DFT results

Within DFT-r2SCAN, Pd3 Sc2 Si1 [P6_3/mmc] is found to have a permittivity at 633 nm (ε1) of -2.0 and a permittivity at 633 nm (ε2) of 22.
LaSc2P3 [P-3m1] was studied in DFT-r2SCAN, where its plasma frequency equals 2.00 eV, its rms Fermi velocity equals 5.76 ×10⁵ m/s, its resistivity times mean free path equals 71.6 ×10⁻¹⁶ Ω m², its lowest plasma frequency equals 1.99 eV, its highest plasma frequency equals 2.04 eV and its resistivity times mean free path along best axis equals 69.6 ×10⁻¹⁶ Ω m².
Ni2 Pt1 S6 [C2/m] was studied in r²SCAN+rVV10, where its nearest neighbours (Ni–S) equals 2.24 Å and its nearest neighbours (Pt–S) equals 2.37 Å.
Within DFT-r2SCAN, C1 Fe16 Si7 U6 [Fm-3m] is found to have a volume of 14.1 Å³/atom.
Within DFT-HSE06, KGdO2 [R-3m] is found to have a theoretical band gap of 5.36 eV.
N2 Se2 Sr5 [C2/m] was studied in r²SCAN+rVV10, where its elastic constant (C44) equals 32.9 GPa, its elastic constant (C55) equals 34.5 GPa, its elastic constant (C66) equals 33.1 GPa, its elastic constant (C15) equals 0.2 GPa, its elastic constant (C25) equals -7.3 GPa and its elastic constant (C35) equals 13.2 GPa.
Within DFT-r2SCAN, Ag1 Cr1 S4 Ti1 [P2/m] is found to have a hole mass (at 21° from [101]) of 0.16 m_e, a hole mass (at 16° from [10−1]) of 0.77 m_e and a hole mass (along b) of 0.81 m_e.
Sc2MoMn [P4mm] was studied in DFT-r2SCAN, where its unscreened plasma energy of free electrons equals 2.75 eV, its least unscreened plasma energy over polarisations equals 1.72 eV, its lowest plasmon equals 11.94 eV, its plasmonic quality −ε1/ε2 at 633 nm equals 0.04, its sunlight absorbed by an opaque piece equals 42 % and its daylight through a 10 nm film equals 24 %.
Pd1 Si1 Zr4 [P4/mcc] was studied in DFT-r2SCAN, where its plasma frequency equals 2.47 eV, its rms Fermi velocity equals 2.65 ×10⁵ m/s, its resistivity times mean free path equals 23.3 ×10⁻¹⁶ Ω m², its lowest plasma frequency equals 2.03 eV, its highest plasma frequency equals 3.18 eV and its resistivity times mean free path along best axis equals 16.0 ×10⁻¹⁶ Ω m².
Ba3 O9 Te2 Zn1 [P-3m1] was studied in DFT-r2SCAN, where its field gradient Vzz (Zn) equals 0.49 ×10²¹ V/m², its field gradient's asymmetry (Zn) equals 0.00, its quadrupole coupling size (Zn) equals 1.45 MHz, its highest NQR line (Zn) equals 0.435 MHz, its field gradient Vzz (Te) equals -8.10 ×10²¹ V/m² and its field gradient's asymmetry (Te) equals 0.00.
Within DFT-r2SCAN, La3 Pt1 Rh2 Sn3 [P-62m] (remark: metallic, and in good metals electrons carry most of the heat) is found to have a bulk over shear modulus of 2.48, a longitudinal sound speed of 4.09 km/s, a transverse sound speed of 2.09 km/s, a mean sound speed of 2.35 km/s, a Debye temperature of 245 K and a minimum lattice thermal conductivity of 0.57 W/(m K).
Mg1 Mn1 O4 Sn1 [Imma] was studied in r²SCAN+U, where its volume equals 12.0 Å³/atom.
La2PtZn3 [Pmm2] was studied in DFT-r2SCAN, where its mean Bader charge (La) equals 1.47 e, its mean Bader charge (Pt) equals -1.50 e and its mean Bader charge (Zn) equals -0.48 e.
Ba2 Li2 Np1 S5 [C2/m] was studied in DFT-r2SCAN, where its nearest neighbours (Li–S) equals 2.34 Å, its nearest neighbours (Np–S) equals 2.64 Å and its nearest neighbours (Ba–S) equals 3.10 Å.
S1 Sc2 Sn1 [R-3m] was studied in DFT-r2SCAN, where its volume equals 20.8 Å³/atom.
BaIr2Sn2 [I4/mmm] was studied in DFT-r2SCAN, where its energy of formation equals -0.42 eV/atom.
Ir1 Si2 Zr1 [Cmcm] was studied in DFT-r2SCAN, where its permittivity at 633 nm (ε1) equals 0.52 and its permittivity at 633 nm (ε2) equals 15.
Ba2Mg4InGa3 [P-4m2] was studied in DFT-r2SCAN, where its reflectance (450 nm) equals 52 %, its reflectance (550 nm) equals 48 %, its reflectance (633 nm) equals 46 % and its reflectance (650 nm) equals 45 %.
Within DFT-r2SCAN, Cu1 Hf5 Sb3 [P6_3/mcm] is found to have a quadrupole coupling size (Sb) of 49.6 MHz and a highest NQR line (Sb) of 13.3 MHz.
LaZnFeSnO6 [Pc] was studied in DFT-HSE06, where its theoretical least direct gap equals 3.96 eV and its theoretical band gap with spin-orbit coupling equals 3.92 eV.
Within r²SCAN+rVV10, K6 P4 Re1 [P6_3mc] is found to have a net moment of 0.08 μB/atom.
Within DFT-r2SCAN, Au2 Ni1 Pt1 [P4mm] is found to have a log moment slope with log volume of 1.09 and a hydrostatic bulk modulus of 180 GPa.
cobaltic oxide [Pbcn] was studied in DFT-HSE06, where its theoretical band gap equals 3.60 eV. Experiment gives Co2O3 (phase not stated) a band gap of 1.8 eV (approximate value).
KAgMoCl6 [P-31c] was studied in r²SCAN+U+rVV10, where its mean Bader basin volume (K) equals 21.2 Å³, its mean Bader basin volume (Ag) equals 19.6 Å³, its mean Bader basin volume (Mo) equals 12.5 Å³ and its mean Bader basin volume (Cl) equals 32.0 Å³.